First-principles data

1. a free-standing (-111) film of 6 cation layers cut from monoclinic (P21/c) ZrO2, with 2 H2O taken up on each face, doped with 1 La for Zr and 1 interstitial H per 44 Å² cell, dopants in the outermost cation layer: PBEsol on r²SCAN+rVV10 geometries (remark: not checked against measurements) solution energy E_sol referenced to h-La2O3, H2O and m-ZrO2 -0.744 eV per La